First-principles data

With r2SCAN, we obtain for KNaPtCuSn2 (space group P21/c, no. 14) a net magnetic moment of 0.0 μB/atom. Calculations on YMgWO5 (space group Pbam, no. 55) with r2SCAN yield a volume of 12 Å³/atom. With r2SCAN+rVV10, we obtain for RbLa4InTe4 (space group P-3m1, no. 164) a volume of 37 Å³/atom. With HSE06, we obtain for LiNbO2F2 (space group P21/c, no. 14) a calculated band gap of 5.1 eV. Calculations on a neutral O vacancy (V_O) in ordered In0.5Al0.5BO3 (space group R32, no. 155) (in the oxygen-rich limit) with r2SCAN yield a formation energy of 5.6 eV. With r2SCAN+rVV10, we obtain for Sc3RuBr4 (space group Pnma, no. 62) a density of 4.49 g/cm³, an energy above competing phases of 44 meV/atom, a cohesive energy of 4.62 eV/atom and a states at Fermi level of 0.22 per eV per atom. Calculations on LaPd2 (space group P-62m) with r2SCAN yield an elongation of the equilibrium shape of 1, a flatness of the equilibrium shape of 1.07, a share of the equilibrium shape on its main form of face of 64 %, a mean surface energy of the equilibrium shape of 1.06 J/m², a formation energy of a 5 nm particle of -0.629 eV per atom and a sphericity of the equilibrium shape of 0.95. Calculations on Zr2AgZn (space group Fm-3m, no. 225) with r2SCAN yield a volume of 20 Å³/atom. With r2SCAN+rVV10, we obtain for Ba2RuGe3 (space group P-62m, no. 189) a volume of 26 Å³/atom. Calculations on KB21H18 (space group P63/m, no. 176) with r2SCAN yield a shear modulus of 3 GPa and a Young's modulus of 8 GPa. Calculations on AgCu4ZnO8 (space group Cm, no. 8) with r2SCAN yield a volume of 11 Å³/atom. Calculations on Sr8Ga16S31 (space group P1, no. 1) with HSE06 yield a net magnetic moment of 0.0 μB/atom. With r2SCAN+rVV10, we obtain for the (111) surface of Sb15IF48 (space group Cm) a surface energy of 0.3 J/m2. Calculations on Cd2SiSeF6 (space group I-42d) with r2SCAN yield a volume of 15 Å³/atom. With r2SCAN+U, we obtain for Hg2Mn3O8 (space group C2/m) a volume of 12 Å³/atom. With HSE06, we obtain for Na4Pd3Ge4 (space group P4/mnc) a calculated band gap of 0.0 eV. With r2SCAN, we obtain for ordered W0.5Mo0.5 (space group Cmmm, no. 65) a density of 14.72 g/cm³, an energy above competing phases of 7 meV/atom, a cohesive energy of 6.80 eV/atom and a states at Fermi level of 0.46 per eV per atom. Calculations on RhBi4(110) (space group Ia-3d, no. 230) with r2SCAN+rVV10 (remark: perhaps lowered by a distortion) yield a surface energy of 0.6 J/m2. With revTPSS, we obtain for Ni4Ga2AlSi4P (space group P-42m, no. 111) a net magnetic moment of 0.0 μB/atom. Calculations on Cu5SiAsS7 (space group P21, no. 4) with r2SCAN yield a density of 4.30 g/cm³, an energy above competing phases of 43 meV/atom and a cohesive energy of 3.79 eV/atom. Calculations on Mo2N3 (space group P63/mcm, no. 193) with r2SCAN yield a bulk modulus of 318 GPa. With r2SCAN+rVV10, we obtain for Pb4La2SnTe9 (space group C2/m, no. 12) a net magnetic moment of 0.0 μB/atom. Calculations on Tl2AlF5 (space group P4/mmm) with r2SCAN yield a hole self-trapping energy of 1.25 eV, a depth of the self-trapped hole's level of 3.21 eV and a hole hopping barrier of 0.53 eV. Calculations on Rb8K8Na7InAl8F48 (space group Fm-3m, no. 225) with derived from HSE06, and from the study of self-trapping (r2SCAN, with the carrier's self-interaction removed), with any spin-orbit correction yield a calculated band gap, with any spin-orbit shift, less the depth of the self-trapped hole's level of 2.05 eV. With r2SCAN, we obtain for YZrOs4(11-22) (space group P63mc, no. 186) a surface energy of 2.5 J/m2. Calculations on Mg7Co2O9 (space group I4/mmm) with r2SCAN+U yield a formation energy of -2.6 eV/atom. Calculations on Ba3SrGe2 (space group P21/m) with PBEsol yield a volume of 36 Å³/atom. With r2SCAN+U, we obtain for Fe7O9F3 (space group R3, no. 146) a shear modulus of 57 GPa and a Young's modulus of 152 GPa. Calculations on Ba6Lu3Cu4InO10Se4 (space group Cm, no. 8) with r2SCAN yield a formation energy of -2.4 eV/atom. With r2SCAN, we obtain for ordered Mg0.5Zn0.5As2 (space group P2221, no. 17) a net magnetic moment of 0.0 μB/atom. Calculations on the (011) surface of Sr2CaWO6 (space group P21/c) with r2SCAN (remark: perhaps lowered by a distortion) yield a surface energy of 1.2 J/m2. With r2SCAN, we obtain for ReIr (space group P-6m2, no. 187) a shear modulus of 222 GPa and a Young's modulus of 562 GPa.